Relaxed structures from a DFT study of the etch step (*CH2)SiF3 + HF(g) + NH3(g) → *CH3 + NH3(g) + SiF4(g) (HF breaking the last Si-C back bond, with NH3 as the proton's relay) on α-cristobalite SiO2(101) with 4.9 single silanols per nm²

They can include metastable forms, forms that only their symmetry keeps from distorting, and reference structures, such as a clean host or a free molecule. Many lattices were held, and may come from another functional. Learned potentials proposed many of the starting structures, and made any amorphous part.

A slab (1 C, 4 F, 21 H, 1 N, 63 O and 33 Si atoms), relaxed in r2SCAN+rVV10 with the first 40 atoms held:
123
Lattice="12.8567 0 0 -2.0524 12.6918 0 0 0 27.5" pbc="T T F"
H 7.08 2.814 6
H 3.353 5.987 6
H -0.375 9.16 6
H 8.755 12.333 6
H 1.73 0.184 6.474
H 10.859 3.357 6.474
H 7.132 6.53 6.474
H 3.405 9.703 6.474
O 5.86 1.102 7.332
O 2.133 4.275 7.332
O 11.262 7.448 7.332
O 7.535 10.621 7.332
Si 6.589 2.542 7.355
Si 2.862 5.715 7.355
Si -0.866 8.888 7.355
Si 8.264 12.061 7.355
Si 2.254 0.295 7.843
O 9.267 0.518 7.773
Si 11.383 3.467 7.843
O 5.539 3.691 7.773
Si 7.656 6.64 7.843
O 1.812 6.864 7.773
Si 3.929 9.813 7.843
O 10.941 10.037 7.773
O 0 2.816 7.898
O 9.129 5.989 7.898
O 5.402 9.162 7.898
O 1.675 12.335 7.898
Si 5.232 0.017 8.345
O 2.383 1.84 8.29
Si 1.505 3.19 8.345
O 11.512 5.013 8.29
Si 10.634 6.363 8.345
O 7.785 8.186 8.29
Si 6.907 9.536 8.345
O 4.058 11.358 8.29
O 7.806 2.577 8.414
O 4.078 5.75 8.414
O 0.351 8.923 8.414
O 9.481 12.096 8.414
Si 9.108 1.723 8.85
Si 1.649 8.064 8.832
O 10.41 2.678 8.864
Si 5.377 4.893 8.853
O 6.681 5.846 8.865
O 2.952 9.019 8.867
Si 10.78 11.237 8.854
O -0.774 12.193 8.864
O 5.263 0.617 9.846
O 1.516 3.837 9.828
O 10.694 7 9.823
O 6.91 10.154 9.843
O 1.43 7.4 10.283
O 10.586 10.655 10.347
O 8.932 1.169 10.353
O 5.169 4.331 10.355
O 9.173 5.389 11.231
Si 4.629 0.427 11.317
O 0.157 2.16 11.298
Si 0.892 3.597 11.294
Si 10.011 6.772 11.259
O 5.456 8.542 11.318
Si 6.284 9.933 11.316
O 1.7 11.768 11.369
O 3.669 1.693 11.621
O 9.028 8.006 11.573
O -0.144 4.784 11.666
O 5.31 11.165 11.698
Si 1.973 7.677 11.772
Si 9.448 1.415 11.869
Si 5.7 4.553 11.87
Si -1.748 10.845 11.872
O 3.41 6.979 12.013
O 2.139 9.253 12.021
O 10.906 0.766 12.086
O 7.156 3.887 12.055
O -0.286 10.192 12.058
O 9.573 2.982 12.247
O -1.621 12.411 12.248
O 5.844 6.116 12.25
O 5.789 0.416 12.446
Si 12.452 1.094 12.395
O 2.083 3.668 12.394
Si 8.685 4.324 12.356
O 11.155 6.742 12.406
Si 4.926 7.444 12.388
O 7.459 9.922 12.432
Si 1.259 10.568 12.366
O 8.38 0.69 12.835
Si 3.401 2.805 12.759
Si -0.337 5.964 12.758
O 0.919 6.983 12.789
Si 8.804 9.079 12.764
O 10.064 10.087 12.846
Si 5.108 12.318 12.826
O 4.654 3.824 12.878
O 8.922 4.939 13.84
O -0.246 1.72 13.884
O 5.014 7.988 13.899
O 1.547 10.993 13.899
H 8.712 5.87 14.002
O 8.614 8.222 14.131
H 0.654 1.796 14.226
O 3.046 2.113 14.193
O -0.355 5.402 14.289
H 4.212 8.419 14.296
H 3.519 1.311 14.437
H 2.802 6.016 14.361
H 1.942 10.258 14.423
H 11.779 4.815 14.538
H 4.342 10.733 14.532
C 4.977 11.627 14.537
H 7.958 8.545 14.762
F 7.848 11.753 14.794
F 2.807 8.849 14.929
H 1.365 6.168 15.143
H 2.493 7.576 15.096
H 4.436 12.376 15.13
N 2.352 6.441 15.172
Si 6.509 11.262 15.465
F 6.719 9.705 15.71
H 2.79 6.08 16.014
F 6.462 11.917 16.9

A slab (1 C, 4 F, 21 H, 1 N, 63 O and 33 Si atoms), relaxed in r2SCAN+rVV10 with the first 40 atoms held:
123
Lattice="12.8567 0 0 -2.0524 12.6918 0 0 0 27.5" pbc="T T F"
H 7.08 2.814 6
H 3.353 5.987 6
H -0.375 9.16 6
H 8.755 12.333 6
H 1.73 0.184 6.474
H 10.859 3.357 6.474
H 7.132 6.53 6.474
H 3.405 9.703 6.474
O 5.86 1.102 7.332
O 2.133 4.275 7.332
O 11.262 7.448 7.332
O 7.535 10.621 7.332
Si 6.589 2.542 7.355
Si 2.862 5.715 7.355
Si -0.866 8.888 7.355
Si 8.264 12.061 7.355
Si 2.254 0.295 7.843
O 9.267 0.518 7.773
Si 11.383 3.467 7.843
O 5.539 3.691 7.773
Si 7.656 6.64 7.843
O 1.812 6.864 7.773
Si 3.929 9.813 7.843
O 10.941 10.037 7.773
O 0 2.816 7.898
O 9.129 5.989 7.898
O 5.402 9.162 7.898
O 1.675 12.335 7.898
Si 5.232 0.017 8.345
O 2.383 1.84 8.29
Si 1.505 3.19 8.345
O 11.512 5.013 8.29
Si 10.634 6.363 8.345
O 7.785 8.186 8.29
Si 6.907 9.536 8.345
O 4.058 11.358 8.29
O 7.806 2.577 8.414
O 4.078 5.75 8.414
O 0.351 8.923 8.414
O 9.481 12.096 8.414
Si 1.649 8.064 8.833
Si 9.107 1.721 8.854
O 10.41 2.676 8.865
Si 5.377 4.894 8.854
O 6.682 5.846 8.865
O 2.951 9.02 8.867
Si 10.78 11.237 8.852
O -0.774 12.194 8.864
O 5.264 0.632 9.837
O 1.523 3.841 9.826
O 10.692 6.994 9.826
O 6.9 10.164 9.836
O 1.439 7.402 10.287
O 10.588 10.651 10.343
O 8.928 1.168 10.361
O 5.17 4.342 10.361
O 9.204 5.362 11.245
Si 4.646 0.442 11.312
O 0.172 2.16 11.293
Si 0.903 3.599 11.293
Si 10.023 6.757 11.268
O 5.496 8.527 11.329
Si 6.298 9.933 11.317
O 1.736 11.771 11.376
O 3.67 1.693 11.623
O 9.031 7.981 11.589
O -0.135 4.783 11.666
O 5.299 11.141 11.713
Si 1.991 7.675 11.774
Si 9.457 1.387 11.88
Si 5.706 4.553 11.877
Si -1.729 10.843 11.86
O 7.161 3.882 12.047
O 3.43 6.982 12.012
O 2.158 9.252 12.023
O -0.263 10.193 12.03
O 10.927 0.754 12.072
O -1.598 12.409 12.234
O 9.563 2.95 12.278
O 5.854 6.11 12.28
O 5.828 0.459 12.415
Si 12.471 1.089 12.384
O 2.092 3.672 12.395
Si 8.691 4.304 12.367
O 11.174 6.744 12.408
Si 4.943 7.445 12.404
O 7.502 9.948 12.395
Si 1.278 10.568 12.359
Si 3.405 2.804 12.762
Si -0.319 5.964 12.759
O 0.94 6.978 12.792
Si 8.822 9.084 12.755
O 10.092 10.082 12.841
Si 5.104 12.305 12.831
O 8.431 0.613 12.858
O 4.662 3.817 12.883
O -0.236 1.705 13.878
O 8.918 4.925 13.85
O 5.009 8.013 13.91
O 1.543 10.989 13.899
H 8.691 5.852 14.011
O 8.622 8.233 14.125
H 0.664 1.801 14.216
O 3.043 2.109 14.194
O -0.339 5.398 14.29
H 4.178 8.4 14.298
H 3.495 1.292 14.427
H 2.816 5.973 14.424
H 1.928 10.252 14.425
H 4.386 10.613 14.438
H 11.794 4.812 14.539
C 4.837 11.609 14.525
H 8.161 8.686 14.84
F 2.774 8.809 14.915
H 4.068 12.229 15.006
H 1.348 6.131 15.144
H 2.47 7.545 15.112
N 2.333 6.409 15.208
F 7.424 10.618 15.249
Si 6.204 11.519 15.718
F 8.848 0.247 16.056
H 2.738 6.066 16.073
F 5.727 10.884 17.083

A slab (1 C, 4 F, 21 H, 1 N, 63 O and 33 Si atoms), relaxed in r2SCAN+rVV10 with the first 40 atoms held:
123
Lattice="12.8567 0 0 -2.0524 12.6918 0 0 0 27.5" pbc="T T F"
H 7.08 2.814 6
H 3.353 5.987 6
H -0.375 9.16 6
H 8.755 12.333 6
H 1.73 0.184 6.474
H 10.859 3.357 6.474
H 7.132 6.53 6.474
H 3.405 9.703 6.474
O 5.86 1.102 7.332
O 2.133 4.275 7.332
O 11.262 7.448 7.332
O 7.535 10.621 7.332
Si 6.589 2.542 7.355
Si 2.862 5.715 7.355
Si -0.866 8.888 7.355
Si 8.264 12.061 7.355
Si 2.254 0.295 7.843
O 9.267 0.518 7.773
Si 11.383 3.467 7.843
O 5.539 3.691 7.773
Si 7.656 6.64 7.843
O 1.812 6.864 7.773
Si 3.929 9.813 7.843
O 10.941 10.037 7.773
O 0 2.816 7.898
O 9.129 5.989 7.898
O 5.402 9.162 7.898
O 1.675 12.335 7.898
Si 5.232 0.017 8.345
O 2.383 1.84 8.29
Si 1.505 3.19 8.345
O 11.512 5.013 8.29
Si 10.634 6.363 8.345
O 7.785 8.186 8.29
Si 6.907 9.536 8.345
O 4.058 11.358 8.29
O 7.806 2.577 8.414
O 4.078 5.75 8.414
O 0.351 8.923 8.414
O 9.481 12.096 8.414
Si 1.649 8.064 8.832
Si 9.107 1.721 8.853
O 10.41 2.676 8.865
Si 5.376 4.894 8.854
O 6.682 5.846 8.865
O 2.951 9.02 8.867
Si 10.78 11.237 8.853
O -0.773 12.193 8.864
O 5.266 0.633 9.837
O 1.522 3.839 9.827
O 10.697 6.994 9.825
O 6.897 10.163 9.838
O 1.438 7.403 10.287
O 10.588 10.654 10.345
O 8.926 1.167 10.358
O 5.171 4.341 10.361
O 9.207 5.36 11.242
Si 4.647 0.436 11.311
O 0.18 2.155 11.3
Si 0.908 3.596 11.295
Si 10.028 6.754 11.266
O 5.503 8.521 11.334
Si 6.301 9.928 11.321
O 1.74 11.762 11.368
O 3.667 1.683 11.626
O 9.036 7.98 11.582
O -0.133 4.777 11.671
O 5.3 11.132 11.727
Si 1.992 7.672 11.774
Si 9.459 1.386 11.874
Si 5.708 4.545 11.878
Si -1.728 10.841 11.864
O 7.166 3.878 12.043
O 3.432 6.979 12.007
O 2.16 9.248 12.03
O -0.261 10.192 12.03
O 10.928 0.749 12.059
O -1.599 12.405 12.246
O 9.568 2.948 12.273
O 5.853 6.102 12.286
O 5.828 0.451 12.416
Si 12.469 1.085 12.386
O 2.099 3.672 12.394
Si 8.695 4.301 12.363
O 11.177 6.741 12.407
Si 4.944 7.438 12.405
O 7.508 9.945 12.397
Si 1.28 10.566 12.358
Si 3.407 2.796 12.764
Si -0.317 5.96 12.761
O 0.943 6.973 12.793
Si 8.825 9.077 12.753
O 10.097 10.074 12.844
Si 5.107 12.305 12.836
O 8.432 0.614 12.852
O 4.668 3.804 12.883
O 8.921 4.921 13.847
O -0.259 1.704 13.881
O 5.006 8.002 13.913
O 1.545 10.998 13.894
H 8.696 5.848 14.007
O 8.623 8.217 14.118
H 0.634 1.799 14.236
O 3.042 2.101 14.195
O -0.338 5.399 14.294
H 4.185 8.412 14.296
H 3.467 1.264 14.411
H 2.81 6.004 14.434
H 1.934 10.265 14.426
H 11.797 4.81 14.541
H 4.367 10.656 14.488
C 4.852 11.638 14.544
H 8.143 8.66 14.826
F 2.787 8.842 14.93
H 4.114 12.295 15.025
H 2.473 7.578 15.123
H 1.345 6.168 15.158
N 2.33 6.444 15.218
F 7.364 10.498 15.301
Si 6.235 11.534 15.718
F 9.009 0.225 15.935
H 2.737 6.1 16.083
F 5.736 11.051 17.137
